Formula  Symmetry  System  Functional  Remark  Result  measured
IrNi2MgO6  R3  neutral Ni vacancy (site 2 of 2), 40-atom cell  HSE06  doubtful  computed largest gap near EF 0.302 eV; computed energy of the lowest unoccupied state relative to the highest occupied state 0.302 eV; net spin magnetization integrated over the cell 6 μB; maximum local spin moment 1.550 μB  -
In2Te  Cmcm  -  MACE-MPA-0 (machine-learned potential)  -  enthalpy of formation -0.22 eV/atom  In2Te (phase not stated): formation enthalpy -19 kcal/mol (298 K)
CuNiY  Pmma  neutral Y-on-Cu antisite, 24-atom cell  SG4  -  density of states within about 0.4 eV of the Fermi energy 0.699 states/eV per atom  -
PtCs2Cl4  P4/mmm  Ga on the Pt site, 1 in 4  GGA-PBEsol  -  net spin magnetization integrated over the cell 1 μB; maximum local spin moment 0.297 μB  -
Zn5Pd  P-62m  -  GGA-PBEsol  -  bulk modulus 120 GPa  -
Y2Mo2O7  Fd-3m  W substituting for Mo, 1 in 8  HSE06  -  net spin magnetization integrated over the cell 16 μB; maximum local spin moment 1.670 μB  -
YbCsS2  P63/mmc  As on the S site, 1 in 16  r²SCAN  doubtful  density of states within about 0.4 eV of the Fermi energy 2.600 states/eV per atom  -
α-Cs3Sb2Cl9  P-3m1  Hg substituting for Sb, 1 in 4  optPBE-vdW  doubtful  net spin magnetization integrated over the cell 0.333 μB; maximum local spin moment 0.058 μB  -
RuTi2 (110) surface  Cmcm  8.9 Å film  HSE06  -  E_vac − EF 3.31 eV  -
Ni2Co7 (10-11) surface  P-31m  9.4 Å film  r²SCAN  -  density of states within about 0.2 eV of the Fermi energy 0.915 states/eV per atom; spin polarization ratio near the Fermi energy -66.87 %; maximum local spin moment 2.111 μB  -
FeV3Nb2  P63/mmc  neutral vanadium vacancy, 36-atom cell, from the pure elements  PET-OMat-S (machine-learned potential)  -  formation energy E_f 2.57 eV  -
Ga4TeSeS2  Pm  nanosheet, 1 layer  evGW0@PBEsol  -  computed energy gap 3.08 eV  -
ZrHf2S4Se2  P3m1  I on the Se site (next to 3 Hf), 1 in 8  r2SCAN+rVV10  doubtful: it includes the strain energy of another functional's geometry  substitution energy E_sub 0.57 eV  -
Ti5HfN4O6  Cm  P on the N site (site 1 of 4), 1 in 12  r2SCAN+D3(BJ)-ATM  -  substitution energy E_sub 3.05 eV  -
NiPdCo6  P3m1  -  GGA-PBEsol  -  lowest optical-branch frequency at the BZ center (negative for an imaginary mode) 58.65 cm-1  -
Ge2SnF8  C2/m  sheet, 1 layer  HSE06  -  electron affinity χ 2.91 eV  -